Computed values

Within DFT (r2SCAN), Mn_{Rh} in rhodium aluminide (RhAl) (Pm-3m) (remark: not checked against measurements) is found to have a Mn impurity formation energy, referenced to bulk Mn and bulk Rh of 1.93 eV.

An In atom (bonded to 6 O; 3.43 Å from the defect) at interstitial H (charge +1; as a hydroxyl; nearest metals Ga at 2.5 Å, In at 2.6 Å, Ga at 2.6 Å, In at 2.7 Å and In at 2.8 Å) in amorphous In-Ga-Zn-O (In:Ga:Zn = 3:2:1) was studied in DFT (r2SCAN) (remark: not checked against measurements; a learned potential made the glass; without the cell's charged background, about 0.2 eV higher per unit of positive charge; with the core hole its sign may differ), where its initial-state contribution to the In 1s binding energy shift from the average over In atoms in the defect-free film equals -0.23 eV and its change in the atom's initial-state In 1s binding energy on introducing the defect equals -0.03 eV.